compound  system  method  remark  result
clean (111) surface of copper  reaction [C8H20NSi]* + Hf(NMe2)4 → NMe2* + [C8H20NSi]Hf(NMe2)3* (Hf(NMe2)4 = tetrakis(dimethylamido)hafnium) at a full inhibitor layer of butyl(dimethylamino)dimethylsilane (bound by SiMe2(nBu)(NMe2) → SiC8H20N* + ½ H2; 1.3 per nm²), slab cell with a surface area of 1.48 nm²  r2SCAN+rVV10  not checked against measurements; from a constrained structure, not a true saddle  E_TS relative to the separated reactants 1.24 eV; E_TS − E_IS, with the adsorbed state as initial state (IS) 2.13 eV
clean (110) surface of tungsten  reaction [S]* + TaCl5 → Cl* + [S]TaCl4* at a full inhibitor layer of butanethiol (bound by BuSH → C4H9* + S* + ½ H2; 2.7 per nm²), slab cell with a surface area of 1.48 nm²  r2SCAN+rVV10  not checked against measurements; an unconfirmed saddle  E_TS relative to the separated reactants 0.25 eV; E_TS − E_IS, with the adsorbed state as initial state (IS) 1.10 eV
a-SiO2 with an OH site density of 4.1 sites/nm²  reaction [C2H3O2]* + Ru(EtCp)(NC4H4) → EtCp* + [C2H3O2]Ru(NC4H4) (Ru(EtCp)(NC4H4) = (ethylcyclopentadienyl)(pyrrolyl)ruthenium) at a full inhibitor layer of acetic acid (bound by AcOH + OH* → C2H3O2* + H2O; 3.4 per nm²), slab cell with a surface area of 1.45 nm²  HSE06-D3(BJ)//r2SCAN+rVV10  not checked against measurements; a higher saddle may lie on the way; from a constrained structure, not a true saddle; one patch of a glass that a learned potential made; the slab has a lower form  E_TS relative to the separated reactants 2.14 eV; E_TS − E_IS, with the adsorbed state as initial state (IS) 2.91 eV
a-Si3N4 with 4.3 NH2/nm² and 4.3 NH/nm²  reaction [C7H5O2]* + Ru(tmm)(CO)3 → [C7H5O2]Ru(tmm)(CO)2* + CO (Ru(tmm)(CO)3 = tricarbonyl(trimethylenemethane)ruthenium) at a full inhibitor layer of benzoic acid (bound by PhCOOH + NH2* → C7H5O2* + NH3; 4.3 per nm²), less one molecule per cell,, slab cell with a surface area of 1.16 nm²  r2SCAN+rVV10  not checked against measurements; its edge-sharing tetrahedra may be unusually reactive; one patch of a glass that a learned potential made; the slab has a lower form  E_TS relative to the separated reactants 1.34 eV; E_TS − E_IS, with the adsorbed state as initial state (IS) 1.92 eV; final-state energy with products adsorbed, relative to reactants at infinite separation 1.22 eV; overall reaction energy, separated reactants to separated products 1.23 eV
TiN(100) (clean surface)  reaction [C5H7O2]* + Mo(MeCp)(CO)2(NO) → [C5H7O2]Mo(MeCp)(CO)(NO)* + CO (Mo(MeCp)(CO)2(NO) = dicarbonyl(methylcyclopentadienyl)(nitrosyl)molybdenum) at a full inhibitor layer of acetylacetone (enol) (bound by Hacac → C5H7O2* + ½ H2; 3.4 per nm²), less one molecule per cell,, slab cell with a surface area of 1.78 nm²  optB88-vdW//r2SCAN+rVV10  not checked against measurements; an unconfirmed saddle  E_TS relative to the separated reactants 1.30 eV; E_TS − E_IS, with the adsorbed state as initial state (IS) 2.01 eV
amorphous RuO2 film on Ru(0001) bearing 3.8 OH/nm² (model of the native oxide on Ru)  reaction O-H* + HfCl4 → O-HfCl3* + HCl at a full inhibitor layer of acetic acid (bound by AcOH + OH* → C2H3O2* + H2O; 3.8 per nm²), less one molecule per cell,, slab cell with a surface area of 1.57 nm²  r2SCAN+rVV10  not checked against measurements; from a constrained structure, not a true saddle; one patch of a glass that a learned potential made; the reference layer relaxed to a lower form; the true top may be higher  E_TS relative to the separated reactants -1.14 eV; E_TS − E_IS, with the adsorbed state as initial state (IS) 0.72 eV; transition-state energy difference between the inhibited and uninhibited surfaces (inhibited − uninhibited, each at its best site) 0.21 eV
a-Al2O3 with an OH site density of 7.2 sites/nm²  reaction O-H* + MoCl5 → O-MoCl4* + HCl at a full inhibitor layer of acetylacetone (enol) (bound by Hacac + OH* → C5H7O2* + H2O; 3.6 per nm²), less one molecule per cell,, slab cell with a surface area of 1.11 nm²  optB88-vdW//r2SCAN+rVV10  not checked against measurements; one patch of a glass that a learned potential made; the slab has a lower form; the top may be a constrained point on the way into the layer  E_TS relative to the separated reactants -0.47 eV; transition-state energy difference between the inhibited and uninhibited surfaces (inhibited − uninhibited, each at its best site) 0.76 eV
clean (0001) surface of ruthenium  reaction Ru(dmbd)(CO)3 → Ru(dmbd)(CO)2* + CO* (Ru(dmbd)(CO)3 = tricarbonyl(2,3-dimethylbutadiene)ruthenium) at a full inhibitor layer of (dimethylamino)trimethylsilane (bound by SiMe3(NMe2) → SiC5H14N* + ½ H2; 1.9 per nm²), less one molecule per cell,, slab cell with a surface area of 1.57 nm²  optB88-vdW//r2SCAN+rVV10  not checked against measurements; from a constrained structure, not a true saddle  E_TS relative to the separated reactants -3.44 eV; E_TS − E_IS, with the adsorbed state as initial state (IS) 0.11 eV
amorphous HfO2 with 6.7 OH per nm²  reaction O-H* + HfCp2Me2 → O-Hf(C5H5)2Me* + CH4 (HfCp2Me2 = bis(cyclopentadienyl)dimethylhafnium) at a full inhibitor layer of acetic acid (bound by AcOH + OH* → C2H3O2* + H2O; 6.7 per nm²), less one molecule per cell,, 1.19 nm² cell  HSE06-D3(BJ)//r2SCAN+rVV10  not checked against measurements; a surface atom is drawn up, over an unknown barrier; an unconfirmed saddle; one patch of a glass that a learned potential made  E_TS relative to the separated reactants 0.76 eV; E_TS − E_IS, with the adsorbed state as initial state (IS) 1.53 eV; transition-state energy difference between the inhibited and uninhibited surfaces (inhibited − uninhibited, each at its best site) 1.23 eV
clean (110) surface of molybdenum  reaction HfCpCl3 → C5H4Cl3Hf* + H* (by C-H scission; HfCpCl3 = trichloro(cyclopentadienyl)hafnium), slab cell with a surface area of 1.12 nm²  optB88-vdW//r2SCAN+rVV10  r2SCAN+rVV10 missed its lab check on barriers; a lower path may exist; other bonds change too  E_TS relative to the separated reactants -2.32 eV
hydrogenated amorphous silicon carbonitride (SiCN:H) with 39% H (modelled as Si36N22C28H54)  reaction Si-CH3 + CH3OH → Si-OCH3 + CH4 of one molecule with one Si-CH3 bond, mean over 3 typical bonds  rev-vdW-DF2 on r2SCAN+rVV10 geometries  barely checked against measurements; the glass is a bond-switching model; probably about 0.2 eV too low, to judge by coupled cluster on molecules  E(TS) − E(free molecule) − E(empty glass) 1.73 eV; E_a (from the molecule's lowest state next to the bond) 2.31 eV
borophosphosilicate glass (Si28B6P4O75, B:P:Si = 3:2:14)  reaction B-O + HCl → B-Cl + H-O of one molecule with one B-O bond, at one 1.37 Å bond of the attacked BO3 unit, selected for low transition-state energy, the leaving O bridging 1 B and 1 Si at an angle of 118°  PBE0-D3(BJ) on r2SCAN+rVV10 geometries  barely checked against measurements; the glass is a bond-switching model; probably about 0.2 eV too low, to judge by coupled cluster on molecules; the attacked bond doesn't fully break  E(TS) − E(free molecule) − E(empty glass) 0.81 eV; E_a (from the molecule's lowest state next to the bond) 1.36 eV